First-principles data

We ran HSE06 on an F-containing O vacancy near the Al2O3 interface with the 4H-SiC(0001) face (depth 0.8 Å in a-Al2O3 from interface 1, on Si-face 4H-SiC (0001)) (remark: one site in one model; includes a wider rearrangement of the stack; not checked against measurements) and found that its binding energy (positive if bound) relative to interstitial F 2.8 Å into the amorphous Al2O3 (Fermi level at mid-gap of 4H-SiC) is 1.74 eV and its binding energy (positive if bound) relative to interstitial F 2.8 Å into the amorphous Al2O3 (Fermi level at the CBM of 4H-SiC) is -1.02 eV.